Calculated properties

formula  space group  system  method  remark  ¹⁷⁷Hf HFC principal value Aii (lowest in magnitude) [MHz]  ¹⁷⁷Hf A-tensor eigenvalue of intermediate magnitude [MHz]  principal component of A(¹⁷⁷Hf) with the largest absolute value [MHz]
monoclinic hafnium oxide  -  Al-Ti pair (Al_Hf–Ti_Hf), charge 0, spin 1/2, about C1 symmetry, nucleus: Hf with 7 O at 2.04 to 2.26 Å, 3.65 Å from the atom with the most spin  HSE06 hybrid DFT  a lower, rearranged state exists; the isotropic part lacks core polarization  -1.09  -1.19  -1.32
HfZrO4  Pc  Mg on Hf's site next to Ti on Hf's site, polar orthorhombic phase, Hf and Zr in alternate (001) planes, charge -1, spin 1/2, about C1 symmetry, nucleus: Hf with 7 O at 2.02 to 2.28 Å, 2.28 Å from the atom with the most spin  HSE06 hybrid DFT  this charge is never the stable one; the isotropic part lacks core polarization  -13.6  -14.4  -16.3